Calculated properties

formula  space group  case  measured  functional  calculated smallest direct gap [eV]
Li2Se  Fm-3m  -  -  HSE  4.724
CsI  Fm-3m  -  CsI (Pm-3m): band gap 6.4 eV  HSE06@PBE  4.934
trigonal ordered Ge0.875Si0.125  P3m1  [11-20] axis strained uniaxially by -0.75%  -  r²SCAN0  1.593
rhombohedral LaIn2BO6  R32  in the LaGa2BO6 lattice  -  HSE  3.089